First-principles data

We ran DFT-HSE06 on MoSr3O6 in No. 14 and found that its theoretical Eg (direct) is 3.90 eV. We ran Meep, on r2SCAN+rVV10 on Re4W2B3 in No. 46 and found that its WGP ER (λ = 248 nm) is 36.4 dB and its 248 nm transmittance as a wire-grid polarizer is 45 %. When W2N3 in No. 194 is calculated with DFT-r2SCAN, the formation enthalpy is -0.2 eV per atom. We ran DFT-PBEsol on a (310)-oriented surface of Be2Pt2Mg in No. 136 and found that its work function is 4.4 eV. When Cu(BF4)F in P21/c is calculated with r2SCAN, with HSE06's ε∞, the static dielectric constant κ is 4. We ran DFT-r2SCAN on Ca4Sc3N5 in R-3m (spin-orbit: if heavy) and found that its smallest principal value of the phonon-limited resistivity tensor at room temperature is 4.06 μΩ cm, its resistivity anisotropy ρ_max/ρ_min is 208.88, its phonon contribution to the resistivity at 77 K from Ziman's formula with the r2SCAN functional and any spin-orbit coupling (SOC) correction is 0.41 μΩ cm, its temperature coefficient of the phonon-limited resistivity at room temperature (r2SCAN, with any spin-orbit correction) is 0.441 % per K, its r2SCAN Drude scattering time τ of electrons at room temperature, including any SOC correction is 139.7 fs and its ħω_p (r2SCAN, incl. any SOC correction) is 2.40 eV. When ThTb3C2 in No. 166 is calculated with DFT-r2SCAN, the photon-energy span of the hyperbolic band is 0.00 eV, the CIELAB chroma is 12, the lightness L* is 71, the color coordinate a* is -3, the CIELAB yellow-blue coordinate b* is 11 and the minimum plasma frequency over polarization directions is 2.25 eV. When a (10-14)-oriented surface of CoCrB2O6 in No. 148 is calculated with r2SCAN+U, the valence band maximum below the vacuum level is 7.0 eV. We ran DFT-r2SCAN on a (10-10)-oriented surface of IrBa3N3 in No. 176 and found that its E_surf is 0.5 J/m2. We ran r2SCAN+rVV10 on Pd2Mg2GeTe in No. 115 and found that its mass density is 6.51 g/cm^3, its decomposition energy (negative if stable) is 178 meV per atom, its atomization energy per atom is 3.75 eV per atom and its total density of states (TDOS) at EF is 0.33 per eV per atom. When Re6Ba4O19 in No. 197 is calculated with a learned potential, quasi-harmonic to first order, on a structure that the potential relaxed and DFT didn't, the average linear thermal expansion coefficient at room temperature (machine-learning potential) is 5.6 ppm/K, the mean αL (ML potential, 300–1000 K) is 6.6 ppm/K, the Grüneisen γ (300 K, ML potential) is 0.95, the MLIP-predicted isochoric thermal pressure coefficient at room temperature is 2.15 MPa/K, the a-axis CTE at room temperature (MLIP) is 5.6 ppm/K and the b-axis CTE at room temperature (ML potential) is 5.6 ppm/K. When HgBeTe2 in I-42d (wavelength: 10600) is calculated with crystal optics for second-harmonic generation (r2SCAN's bands, shifted to HSE06's gap), the walk-off angle along the optimal phase-matching direction at 10600 nm is 3.0 °, the birefringence at 10600 nm is 0.151 and the minimum phase-matchable second-harmonic wavelength λSH is 824 nm.